DFT results

hybrid DFT (HSE06) predicts that Ti2GaN (titanium gallium nitride) (space group R3m, No. 160) has a density of states N(E) averaged over approximately E_F ± 0.2 eV of 0.333 states/eV per atom and a mean magnitude of the group velocity on the Fermi surface of 4.635 10⁵ m/s. PET-OMAD-S (machine-learned potential) gives YZrGe (yttrium zirconium germanide) (space group P4/nmm, No. 129) a formation enthalpy of -0.80 eV atom⁻¹. hybrid DFT (HSE06) predicts that wurtzite BP (under uniaxial strain of -0.8% in the [0001] direction) has a calculated VBM–CBM gap of 1.79 eV. Measurements on unstrained BP (adamantine, F-43m) find a band gap of 2.0 eV (300 K). LDA+SOC predicts that Hf2Cu (space group P4/mmm) has a density of states N(E) averaged over approximately E_F ± 0.2 eV of 1.001 states/eV per atom. AM05 gives AgAlSeS (space group P3m1, No. 156) a cell volume per atom of 19.4 Å3/atom. optPBE-vdW gives Pt2AuAl (space group P4/mmm) (on the lattice of Pt2CuAl) a lowest optical phonon frequency at Γ (imaginary shown as negative) of 87.88 cm⁻¹. PET-OMAD-S (machine-learned potential) predicts that V6TaMo intermetallic (space group P4/mmm, No. 123) has a lowest optical phonon frequency at Γ (imaginary shown as negative) of 104.2 cm⁻¹. HSE06+D3 gives COS (space group R3m, No. 160) (under 1.5 GPa) a unit cell dimension a of 5.907 angstrom, a lattice parameter c of 5.697 angstrom, a D_calc of 1.738 g/cm3, a mean NN distance of 1.289 angstrom, a shortest O–neighbor distance in the first coordination shell of 1.161 angstrom and a longest O–X distance (X = first-shell neighbor) of 1.161 angstrom. Experiment gives COS (F0_2, R3m) at ambient pressure a = 6.21, c = 5.87 Å (below 135 K).